{"compound": "SiS2(100)/SiC2N4(111)", "method": "r²SCAN+rVV10 with HSE06 band edges", "valence band lineup (film measured from the substrate) [eV]": 0.600, "conduction band lineup (film measured from the substrate) [eV]": -1.09}
{"compound": "InSe(0001) (P63/mmc)/PtS(101)", "method": "r²SCAN+rVV10 with HSE06 band edges", "valence band lineup (film measured from the substrate) [eV]": 0.146, "conduction band lineup (film measured from the substrate) [eV]": -0.299}
{"compound": "Te(10-10)/MgO(100)", "method": "r²SCAN+rVV10 with HSE06 band edges", "valence band lineup (film measured from the substrate) [eV]": 1.99, "conduction band lineup (film measured from the substrate) [eV]": -4.29}
{"compound": "AlInN2(100) [wurtzite (11-20)]/Lu2WO6(100)", "method": "r²SCAN+rVV10 with HSE06 band edges", "valence band lineup (film measured from the substrate) [eV]": 2.38, "conduction band lineup (film measured from the substrate) [eV]": 0.153}
{"compound": "Ba3In2O6(001)/CdTe(100)", "method": "r²SCAN+rVV10 with HSE06 band edges", "valence band lineup (film measured from the substrate) [eV]": -1.47, "conduction band lineup (film measured from the substrate) [eV]": -0.643}
{"compound": "CrN(100)/monoclinic Ga2O3(100)", "method": "r²SCAN+rVV10 with HSE06 band edges", "valence band lineup (film measured from the substrate) [eV]": 3.14, "conduction band lineup (film measured from the substrate) [eV]": 0.592}
{"compound": "KBr(100)/SrTe(100)", "method": "r²SCAN+rVV10 with HSE06 band edges", "valence band lineup (film measured from the substrate) [eV]": -2.84, "conduction band lineup (film measured from the substrate) [eV]": 0.478}
{"compound": "AlP(110)/CdTe(100), coincidence cell 2", "method": "r²SCAN+rVV10 with HSE06 band edges", "valence band lineup (film measured from the substrate) [eV]": -0.576, "conduction band lineup (film measured from the substrate) [eV]": 0.398}